Ag₂Cu₅ (space group R3̄m, rhombohedral) / SevenNet-l3i5 (machine-learned potential) / bulk elastic modulus: 125 GPa
Hf₂Co₃NiSi₄ (space group P4̄m2, tetragonal) / PET-OMat-S (machine-learned potential) / bulk elastic modulus: 182 GPa
Ga₂AlNAs₂ (space group P3m1, trigonal) / SevenNet-0 (machine-learned potential) / bulk elastic modulus: 67 GPa
Y₄SnPTe₂ (space group Imma, orthorhombic) / r2SCAN meta-GGA / bulk elastic modulus: 66 GPa
AlCu₁₁ (space group C2/m, monoclinic) / r2SCAN meta-GGA / bulk elastic modulus: 159 GPa
Hf₃TaBi₂As₂ (space group P3m1, trigonal), on the lattice of Hf3ZrBi2As2 / DFT (PBEsol) / bulk elastic modulus: 106 GPa
CoCu₃ (space group Cmmm, orthorhombic) / DFT (PBEsol) / bulk elastic modulus: 180 GPa
Cr₃Sn (space group Pm3̄n, cubic) / r2SCAN meta-GGA / bulk elastic modulus: 217 GPa
Au₂Zn₃Ga₃ (space group R32, rhombohedral) / PET-OMAD-S (machine-learned potential) / bulk elastic modulus: 98 GPa
cadmium tin nitride (CdSnN₂) (space group I4₁/amd, tetragonal) / r2SCAN meta-GGA / bulk elastic modulus: 157 GPa
GaAsS₄ (space group I4̄, tetragonal), on the lattice of InAsS4 / HISS+SOC / bulk elastic modulus: 15 GPa
Sr2ScInTe4 (space group P2/m) / PET-OMat-S (machine-learned potential) / bulk elastic modulus: 32 GPa
RbKLiP (space group P2₁/m, monoclinic) / SevenNet-l3i5 (machine-learned potential) / bulk elastic modulus: 18 GPa
La2RhIn4Pb2 (space group I4/mmm) / DFT (PBEsol) / bulk elastic modulus: 67 GPa
ZrPd₅Zn (space group P4/mmm, tetragonal) / r2SCAN meta-GGA / bulk elastic modulus: 154 GPa
InHF₂ (space group P6₃/mmc, hexagonal) / DFT (PBEsol) / bulk elastic modulus: 24 GPa
ZrAl₆ (space group Fm3̄m, cubic) / HSE06 hybrid DFT / bulk elastic modulus: 91 GPa
Mg4PdPt2 (space group R-3m) / HISS / bulk elastic modulus: 92 GPa
RbLiGeF6 (space group P312) / PET-MAD-S 1.6 (machine-learned potential) / bulk elastic modulus: 31 GPa
FeCo₃Pd₃ (space group R3m, rhombohedral) / MACE-MPA-0 (machine-learned potential) / bulk elastic modulus: 170 GPa
MnCo₂Zn (space group R3̄m, rhombohedral) / MACE-MPA-0 (machine-learned potential) (remark: not the ground state) / bulk elastic modulus: 159 GPa
Zn2Ta3O8 (space group C2/m) / MACE-MPA-0 (machine-learned potential) / bulk elastic modulus: 108 GPa
Ta7Ge (space group Pm-3) / DFT (PBEsol) / bulk elastic modulus: 203 GPa
ErLuNi₂Ga₄ (space group Amm2, orthorhombic) / MACE-MPA-0 (machine-learned potential) / bulk elastic modulus: 95 GPa
AlMo (space group C2/m, monoclinic) / HSE06 hybrid DFT / bulk elastic modulus: 185 GPa
Ag₂AuIn₄ (space group C2/m, monoclinic) / DFT (PBEsol) / bulk elastic modulus: 57 GPa
Ag8Al (space group I4/mmm) / PET-OMat-S (machine-learned potential) / bulk elastic modulus: 89 GPa
Rb₂Al₂As₂O (space group C2/m, monoclinic) / DFT (PBEsol) / bulk elastic modulus: 34 GPa
InAl₇N₂P₆ (space group Pmm2, orthorhombic) / PET-OMAD-S (machine-learned potential) / bulk elastic modulus: 91 GPa
CSi7 (space group P-4m2) / DFT (PBEsol) / bulk elastic modulus: 108 GPa
RbMgAgTe2 (space group I-4m2) / AM05 / bulk elastic modulus: 20 GPa
CrRuPd₆ (space group P4/mmm, tetragonal) / r2SCAN meta-GGA (remark: doubtful) / bulk elastic modulus: 179 GPa